Simulation summary

Q: What does rVV10 give for TaSiTe in P4/nmm?
A: The average volume per atom is 21.7 Å3/atom.

Q: What does GFN1-xTB (tight binding) give for SnSi7 in Cm (-1.6% biaxial strain in the (001) plane)?
A: The strain energy is 5.265 meV atom⁻¹ and the mean in-plane stress σ<sub>∥</sub> (positive = tensile) is -2.324 GPa.

Q: What does HISS give for SrRuO4F in C2/m (on the lattice of CaRuO4F) (remark: doubtful)?
A: The theoretical band gap is 2.17 eV.

Q: What does PBEsol give for K<sub>2</sub>Mg<sub>2</sub>AsSb in P4mm?
A: The average volume per atom is 28.6 Å3/atom.

Task: estimate the PBEsol result for Pt<sub>2</sub>CdGa in P4/mmm.
Answer: lowest optical phonon frequency at Γ (imaginary shown as negative) 59.82 cm^-1, phonon-induced electrical resistivity parallel to the basal plane at room temperature 7.176 micro-ohm cm, phonon-limited electrical resistivity ρ<sub>c</sub> at room temperature 5.376 micro-ohm cm, total EPC strength λ 0.264 and electronic MFP λ<sub>e</sub> (T = 300 K) 23.45 nm

Q: What does r²SCAN give for AlBP2 in R3m (remark: without LO-TO splitting)?
A: The highest optical phonon frequency at Γ is 712 cm^-1.

Q: What does HSE06 give for Mg2Cd2HgTe5 in R3m?
A: The theoretical E<sub>g</sub>^dir is 1.286 eV.

Q: What does HSE06 give for CrFe<sub>2</sub>I<sub>6</sub> in C2/m (remark: doubtful: it includes the strain energy of another functional's geometry)?
A: The E<sub>form</sub> is -0.66 eV atom⁻¹.

Task: estimate the r²SCAN result for Ga<sub>3</sub>AlN<sub>3</sub>As in Pm.
Answer: shortest center-to-vertex distance in the As coordination polyhedron 2.280 Å and distance from As to its farthest first-shell neighbor 2.343 Å

Q: What does SCAN give for Mg2SeTe in P3m1 (at 3 GPa)?
A: The theoretical band gap is 2.51 eV.

Task: estimate the r²SCAN result for SnSi<sub>3</sub>O<sub>8</sub> in Cmmm (remark: without LO-TO splitting).
Answer: highest optical phonon frequency at Γ 923 cm^-1

Q: What does PET-OMat-S (machine-learned potential) give for LuRhAu2 in P4/mmm?
A: The arithmetic mean of the Voigt and Reuss shear moduli is 52.33 GPa, the Hill-averaged Young's modulus is 139.3 GPa, the C11 is 194.7 GPa, the C12 is 97.18 GPa, the C13 is 114.1 GPa and the C33 is 200.7 GPa.

Task: estimate the PBEsol result for PbCd<sub>2</sub>SeTe<sub>2</sub> in Cm.
Answer: theoretical E<sub>g</sub>^dir 1.447 eV

Task: estimate the PBEsol result for Li<sub>2</sub>CdPbBr<sub>6</sub> in R3.
Answer: direction-averaged hole mass m<sub>h</sub> (harmonic mean) 1.275 m_e, arithmetic mean of the Voigt and Reuss shear moduli 9.80 GPa, Hill-averaged Young's modulus 26.00 GPa, C11 39.04 GPa and C12 19.98 GPa

Q: What does PET-OMat-S (machine-learned potential) give for AgInGeTe<sub>4</sub> in I-4?
A: The arithmetic mean of the Voigt and Reuss shear moduli is 10.39 GPa, the Hill-averaged Young's modulus is 26.74 GPa, the C11 is 31.26 GPa, the C12 is 11.89 GPa, the C13 is 18.55 GPa and the C33 is 29.02 GPa.

Q: What does LDA give for CdZn<sub>3</sub>Hg<sub>2</sub>S<sub>5</sub>Se in Cm (+3.6% (001) biaxial strain)?
A: The average volume per atom is 22.8 Å3/atom.

Task: estimate the HSE06 result for LiVCoAl in F-43m (+1.2% (001) biaxial strain).
Answer: lowest optical phonon frequency at Γ (imaginary shown as negative) 216.4 cm^-1

Q: What does LDA give for Ti<sub>2</sub>TaSb in P4/mmm?
A: The electronic density of states near the Fermi level (within about 0.2 eV) is 0.702 states/eV per atom and the avg. Fermi velocity v<sub>F</sub> is 3.456 10⁵ m/s.

Q: What does r²SCAN give for Sc3In3Ga2N8 in P2/m (-2.4% biaxial strain in the (010) plane)?
A: The distance from Sc to its farthest first-shell neighbor is 2.262 Å and the lattice strain perpendicular to the (010) planes is 1.562 %.

Task: estimate the r²SCAN result for Na<sub>3</sub>AsS<sub>4</sub> (sodium thioarsenate) in Pmn2<sub>1</sub>.
Answer: mass density 2.089 g/cm³, average nearest-neighbor distance 2.372 Å, cell parameter a 8.603 Å, length of lattice vector b 7.406 Å, length of lattice vector c 6.789 Å and average distance from the Na site to its 4 nearest neighbors 2.775 Å

Task: estimate the MACE-MPA-0 (machine-learned potential) result for TaSi<sub>2</sub> (tantalum disilicide) in Cmcm (remark: without LO-TO splitting).
Answer: highest optical phonon frequency at Γ 423 cm^-1

Task: estimate the LDA result for Ta<sub>2</sub>NbSe<sub>6</sub>H<sub>3</sub> in Cm (remark: doubtful: it includes the strain energy of another functional's geometry).
Answer: excess enthalpy over a mechanical mixture of R3m TaSe<sub>2</sub>H and R3m NbSe<sub>2</sub>H -0.853 meV atom⁻¹

Q: What does r²SCAN give for Ca<sub>2</sub>CdO<sub>3</sub> in Immm (remark: without LO-TO splitting)?
A: The highest optical phonon frequency at Γ is 420 cm^-1.

Q: What does LDA give for ScInN<sub>2</sub> in R-3m (under 4 GPa)?
A: The average volume per atom is 11.4 Å3/atom.